[r²SCAN] La2Au4InGe3 (P-4m2): width of the photon-energy range with hyperbolic dispersion = 0.00 eV, ⟨ε2^inter⟩ (800–2500 nm) = 27
[r²SCAN] MgIn₄Ga (No. 47): width of the photon-energy range with hyperbolic dispersion = 0.00 eV, ⟨ε2^inter⟩ (800–2500 nm) = 79
[r²SCAN] Y3RuPt2 (Cmmm): width of the photon-energy range with hyperbolic dispersion = 0.00 eV, ⟨ε2^inter⟩ (800–2500 nm) = 38
[r²SCAN] TaAu3 (P-6m2): width of the photon-energy range with hyperbolic dispersion = 0.00 eV, ⟨ε2^inter⟩ (800–2500 nm) = 40